* gaseous VH(vinyl)3, name: hydridotrivinylvanadium: ωB97X-D3(BJ) largest C-V-H angle 120 degrees